An O atom (bonded to 1 Al at 1.77 Å, 1 Zn at 1.94 Å and 1 In at 2.14 Å; 2.5 Å from the defect's centre; 1.8 Å into the amorphous InGa3Zn2O8 from the interface) at N on O's site with added H (charge 0; 1.0 Å into the amorphous InGa3Zn2O8 from the interface) in a stack of Al2O3 on InGa3Zn2O8 (both amorphous) was studied in HSE06 ΔSCF (remark: atoms' shifts narrowly missed their lab check; one small model of the interface), where its O 1s BE shift vs. the same atom without the defect equals 0.01 eV.

The reaction O-Ti(C5Me5)(OMe)2* + H2O → O-Ti(C5Me5)(OH)(OMe)* + MeOH (co-reactant's ligand exchange; following O-H* + Ti(C5Me5)(OMe)3 → O-Ti(C5Me5)(OMe)2* + MeOH; the grafted Ti is bonded to one O of the surface) on α-cristobalite SiO2(101) slab with 4.9 single Si–OH groups per square nanometer of surface (in-plane supercell area of 1.63 nm²) was studied in HSE06-D3(BJ)//r²SCAN+rVV10 (remark: not checked against measurements), where its reactant adsorption energy (negative if bound) equals -0.72 eV, its final-state energy with the by-product desorbed, referenced to the isolated reactants equals 0.14 eV, its energy of the separated products relative to the separated reactants for the best site identified equals -0.04 eV, its relative energy of the adsorbed product state before desorption (separated reactants = 0) equals 0.09 eV and its energy cost of releasing the product molecule from the surface into the gas phase equals 0.05 eV.

Within PBEsol ΔSCF on r²SCAN+rVV10 geometries, an F atom (bonded to Ti of the surface) of reacted ClF3 (split into Cl (on Ti), 2 × F (on Ti) and HF (with H from the slab, with no bond to the surface)) on TiN(111) with a complete O monolayer at the would-be N positions and 1/3 ML of H bound to O (adsorbate coverage of 1.08 per nm²) (remark: not checked against measurements; an idealized termination; other products may be lower) is found to have a ΔEB(F 1s) + Φ(adsorbate-free surface), relative to the average over 3 F bonded to Cl in gaseous ClF3 of -5.79 eV.

Within HSE06, a Ge–P defect pair (Ge_Si–P_Si) in beta-Si3N4 (most favourable atomic arrangement for each defect charge) (remark: not checked against measurements) is found to have a lowest eigenvalue of the elastic dipole tensor in charge state -1, with the Fermi level at the VBM (positive for lattice expansion) of 1.1 eV, a middle principal elastic dipole moment at charge -1, Fermi level at VBM (sign convention: positive expands the crystal) of 10.0 eV and a largest eigenvalue of the defect force-dipole tensor at charge -1, with the Fermi level at the valence band edge (positive when the defect expands the lattice) of 16.6 eV.

An In atom (bonded to 5 O; 3.34 Å from the defect) at interstitial H (charge -1; as H on metal; nearest metals Zn at 1.6 Å, Zn at 1.7 Å, In at 2.9 Å, In at 3.3 Å and Zn at 3.6 Å) in amorphous In-Zn oxide (In:Zn = 2:1) was studied in LAK on r²SCAN geometries (remark: such values missed their lab check, which had only other elements; a learned potential made the glass; usually not the lowest form at this charge; includes a lasting rearrangement of the glass), where its ¹¹⁵In C_Q equals -280 MHz.

Within RPBE//r²SCAN+rVV10, the reaction O-ZnMe* + H2O → O-Zn(OH)* + CH4 (co-reactant's ligand exchange; following O-H* + ZnMe2 → O-ZnMe* + CH4; the grafted Zn is bonded to one O and two OH of the surface) on hydroxylated β-Ga2O3(010), with 5.8 terminal OH and 5.8 bridging OH per nm² (1.37 nm² cell) (remark: r2SCAN+rVV10 missed its lab check on barriers) is found to have a forward reaction barrier from the adsorbed state of 1.18 eV, a ΔE‡ measured from the infinitely separated reactants of 1.09 eV and an activation energy of the reverse reaction starting from the adsorbed products of 0.60 eV.

The recoil ejection of Mo from the surface of monolayer MoS2 containing Cl_S substitutional defects at 2.9 nm⁻² (kick along the outward normal to the Mo atom, which has 4 Mo-S and 2 Mo-Cl bonds to the surface and lies 1.90 Å below the highest atom, 1.40 nm² cell at 0 K, one trajectory after a recoil of 12.14 eV, the departing fragment being the kicked atoms with any ligands that hung on them, less any that have broken away) was studied in r²SCAN molecular dynamics, where its spin moment integrated in the departing fragment's atomic spheres at 140.9 fs equals 2.52 μB, its spin moment integrated in the departing fragment's atomic spheres at 174.57 fs equals 2.78 μB, its spin moment integrated in the departing fragment's atomic spheres at 211.35 fs equals 2.55 μB, its spin moment integrated in the departing fragment's atomic spheres at 307.38 fs equals 2.12 μB, its spin moment integrated in the departing fragment's atomic spheres at 369.62 fs equals 2.38 μB and its spin moment integrated in the departing fragment's atomic spheres at 407.02 fs equals 1.71 μB.

Within HSE06, a Pt–S defect pair (Pt_Si–S_Si) in diamond cubic Si [Fd-3m] (charge +1, spin 1/2, about C1 symmetry, nucleus: Pt with 3 Si at 2.33 to 2.35 Å and 1 S at 2.45 Å, part of the defect and with the most spin) (remark: transition-metal guests' couplings missed their lab check; much of the isotropic part may be the PAW potential's error; the orbital term is left out, and may be large) is found to have an isotropic hyperfine interaction a_iso with platinum-195 of -298 MHz.